Compound  Space group  Case  Method  Remark  Result
YAg2Au2In  No. 44  -  PET-OMat-S (machine-learned potential)  -  highest zone-center phonon frequency of the computed cell 223.7 cm⁻¹
Cs2WCl6  -  (110) film, about 7 Å thick, with I for the outermost Cl  PBEsol  -  calculated E_gap 0.00 eV
ordered GeSe0.5S1.5  No. 1  -  PBEsol  -  mean atomic volume 26.5 A^3/atom
Zr3CuPd3Si2  P-62m  -  LDA  doubtful: it includes the strain energy of another functional's geometry  formation energy referenced to the P31m phases of Zr3Cu4Si2 and Zr3Pd4Si2 -59.41 meV/atom
PdPtBrCl3  -  sheet  LDA  doubtful  valence band maximum below the vacuum level 6.31 eV
Y4Hf2TiSnO14  C2/m  -  MACE-MPA-0 (machine-learned potential)  -  Hill-averaged shear modulus GH 98.67 GPa; Hill Young's modulus EH 251.7 GPa; highest zone-center phonon frequency of the computed cell 756.9 cm⁻¹; formation energy referenced to the R-3m phases of Y4Ti3SnO14 and Y4Hf3SnO14 0.481 meV/atom; νH 0.275; aggregate compressional wave velocity VP 7.022 km/s
rhombohedral Al4C3  R-3m  P substituting for C (5-fold site), under +1.5% of biaxial strain in the (0001) plane, 1 in 12  PBEsol  -  unit cell dimension a 3.389 Å; cell parameter along the c axis 25.45 Å; average of the 5 shortest interatomic distances from the doping site 2.277 Å; volumetric strain based on volume per atom 2.100 %
InGa2Al3Sb6  No. 5  -  PET-OMat-S+D3(BJ) (machine-learned potential)  -  formation energy -0.06 eV per atom
ordered Ge0.25Si0.75  No. 166  Ga_Ge defect, 1 in 8  PBE  -  calculated largest energy gap near the Fermi level 0.378 eV; calculated HOMO-LUMO gap 0.000 eV
MoB₄ (molybdenum tetraboride)  Immm, No. 71  substitutional Zn impurity at the B site, site fraction 1/20  PET-MAD-S 1.6 (machine-learned potential)  -  energy of substitution 1.99 eV
ordered Ta0.6Nb0.4C  No. 166  -  PET-OMAD-S (machine-learned potential)  -  elastic modulus C44 191.2 GPa; νH 0.284
CdO  No. 136  F_O defect, 1 in 16  PBE  -  unit cell dimension a 6.258 Å; cell parameter along the c axis 3.685 Å; average of the 4 shortest interatomic distances from the doping site 2.427 Å; volumetric strain based on volume per atom 1.258 %